First-principles data

Q: What does r²SCAN on r²SCAN+rVV10 geometries give for one N2 molecule in amorphous SiOCN with 11 at.% H (Si40O40N18C10H14 model) (at one cell's bottleneck, in a ring of 11 Si, 2 C, 2 N and 7 O atoms, centred 2.24 Å from the nearest atom of the undisturbed glass, closest contact N to H 2.41 Å) (remark: not checked against measurements; the glass is a bond-switching model; for the intact gas, which may also react with the glass)?
A: The permeation activation energy E_P (maximum along the most favorable pathway through the glass, measured from the free gas) is 0.40 eV and the overall diffusion barrier along the optimal minimum-energy path (MEP) through the glass, referenced to the lowest-energy site is 0.48 eV.

Q: What does rev-vdW-DF2 on r²SCAN+rVV10 geometries give for one NH3 molecule in Si30C10O55H30 supercell representing OSG (SiCOH) with 1 terminal methyl per 3 Si (at one cell's bottleneck, in a ring of 13 Si and 13 O atoms, centred 1.11 Å from the nearest atom of the undisturbed glass, closest contact H to H 2.08 Å) (remark: not checked against measurements; the glass is a bond-switching model; a lower path may be missing; the top is approximate, as no saddle converged)?
A: The permeation activation energy E_P (maximum along the most favorable pathway through the glass, measured from the free gas) is 0.36 eV and the overall diffusion barrier along the optimal minimum-energy path (MEP) through the glass, referenced to the lowest-energy site is 0.87 eV.

Q: What does PBE0-D3(BJ) on r²SCAN+rVV10 geometries give for one N2 molecule in amorphous SiBCN with 8 at.% H (Si28B24N54C8H10 model) (remark: not checked against measurements; the glass is a bond-switching model; for the intact gas, which may also react with the glass; in some cells what the saddle joins is unconfirmed, or the top is approximate, as no saddle converged, or counted from a lower form of the glass)?
A: The activation energy for permeation, from the gas phase to the top of the easiest path through the glass (median of 5 cells) is 1.23 eV.

Task: estimate the r²SCAN+rVV10 result for one He atom in amorphous SiO2 containing one OH for every six silicon atoms (simulated as Si36O75H6) (at one cell's bottleneck, in a ring of 7 Si and 7 O atoms, centred 1.98 Å from the nearest atom of the undisturbed glass, closest contact He to H 2.07 Å) (remark: not checked against measurements; the glass is a bond-switching model).
Answer: permeation activation energy E_P (maximum along the most favorable pathway through the glass, measured from the free gas) 0.28 eV, overall diffusion barrier along the optimal minimum-energy path (MEP) through the glass, referenced to the lowest-energy site 0.32 eV and permeation-barrier zero-point correction ΔE_ZPE 0.05 eV

Q: What does PBE0-D3(BJ) on r²SCAN+rVV10 geometries give for one Xe atom in amorphous carbon-doped silicon oxide (SiCOH) with a methyl/Si molar ratio of unity (represented by Si22C22O33H66) (at one cell's bottleneck, centred 1.88 Å from the nearest atom of the undisturbed glass, closest contact Xe to H 2.90 Å) (remark: not checked against measurements; the glass is a bond-switching model; what the saddle joins is unconfirmed; the barrier is only a lower bound for its path; one of the path's saddles is unconfirmed, so the barrier may be too low)?
A: The permeation activation energy E_P (maximum along the most favorable pathway through the glass, measured from the free gas) is 0.43 eV and the overall diffusion barrier along the optimal minimum-energy path (MEP) through the glass, referenced to the lowest-energy site is 0.59 eV.

Task: estimate the r²SCAN on r²SCAN+rVV10 geometries result for one Kr atom in hydrogenated amorphous silicon carbonitride (SiCN:H) with 21% H (modelled as Si46N32C26H28) (at one cell's bottleneck, in a ring of 6 Si, 3 C and 3 N atoms, centred 1.18 Å from the nearest atom of the undisturbed glass, closest contact Kr to H 2.02 Å) (remark: not checked against measurements; the glass is a bond-switching model).
Answer: permeation activation energy E_P (maximum along the most favorable pathway through the glass, measured from the free gas) 6.21 eV and overall diffusion barrier along the optimal minimum-energy path (MEP) through the glass, referenced to the lowest-energy site 6.02 eV

Task: estimate the r²SCAN+rVV10 result for one He atom in hydrogenated amorphous SiC with 42 atomic percent hydrogen (simulated as Si40C44H60) (at one cell's bottleneck, in a ring of 9 Si and 9 C atoms, centred 1.66 Å from the nearest atom of the undisturbed glass, closest contact He to H 1.94 Å) (remark: not checked against measurements; the glass is a bond-switching model).
Answer: permeation activation energy E_P (maximum along the most favorable pathway through the glass, measured from the free gas) 0.58 eV, overall diffusion barrier along the optimal minimum-energy path (MEP) through the glass, referenced to the lowest-energy site 0.62 eV and permeation-barrier zero-point correction ΔE_ZPE 0.05 eV

Q: What does r²SCAN+rVV10 give for one Xe atom in low-density a-SiO2 (at one cell's bottleneck, in a ring of 10 Si and 10 O atoms, centred 2.88 Å from the nearest atom of the undisturbed glass, closest contact Xe to O 3.08 Å) (remark: not checked against measurements; the glass is a bond-switching model; the top is approximate, as no saddle converged)?
A: The permeation activation energy E_P (maximum along the most favorable pathway through the glass, measured from the free gas) is 0.23 eV, the overall diffusion barrier along the optimal minimum-energy path (MEP) through the glass, referenced to the lowest-energy site is 0.59 eV and the permeation-barrier zero-point correction ΔE_ZPE is 0.01 eV.

Q: What does r²SCAN+rVV10 give for one Kr atom in amorphous HfO2 (at one cell's bottleneck, in a ring of 6 Hf and 6 O atoms, centred 0.78 Å from the nearest atom of the undisturbed glass, closest contact Kr to O 2.44 Å) (remark: not checked against measurements; a learned potential made the glass; bonds of the glass change; a lower path may be missing)?
A: The permeation activation energy E_P (maximum along the most favorable pathway through the glass, measured from the free gas) is 6.31 eV, the overall diffusion barrier along the optimal minimum-energy path (MEP) through the glass, referenced to the lowest-energy site is 4.09 eV and the permeation-barrier zero-point correction ΔE_ZPE is 0.03 eV.

Q: What does PBE0-D3(BJ) on r²SCAN+rVV10 geometries give for one He atom in organosilica glass (SiCOH) with Si:CH3 = 3:2 (model composition Si27C18O45H54) (at one cell's bottleneck, centred 1.77 Å from the nearest atom of the undisturbed glass, closest contact He to H 2.18 Å) (remark: not checked against measurements; the glass is a bond-switching model)?
A: The permeation activation energy E_P (maximum along the most favorable pathway through the glass, measured from the free gas) is 0.06 eV and the overall diffusion barrier along the optimal minimum-energy path (MEP) through the glass, referenced to the lowest-energy site is 0.11 eV.

Q: What does r²SCAN on r²SCAN+rVV10 geometries give for one He atom in a-Si2N2O (at one cell's bottleneck, in a ring of 7 Si, 6 N and 1 O atoms, centred 1.91 Å from the nearest atom of the undisturbed glass, closest contact He to O 2.04 Å) (remark: not checked against measurements; a learned potential made the glass)?
A: The permeation activation energy E_P (maximum along the most favorable pathway through the glass, measured from the free gas) is 0.98 eV and the overall diffusion barrier along the optimal minimum-energy path (MEP) through the glass, referenced to the lowest-energy site is 0.85 eV.

Q: What does rev-vdW-DF2 on r²SCAN+rVV10 geometries give for one H2 molecule in a-Al2SiO5 (at one cell's bottleneck, in a ring of 3 Al, 3 Si and 6 O atoms, centred 1.82 Å from the nearest atom of the undisturbed glass, closest contact H to O 2.24 Å) (remark: not checked against measurements; a learned potential made the glass; bonds of the glass change)?
A: The permeation activation energy E_P (maximum along the most favorable pathway through the glass, measured from the free gas) is 1.17 eV and the overall diffusion barrier along the optimal minimum-energy path (MEP) through the glass, referenced to the lowest-energy site is 1.33 eV.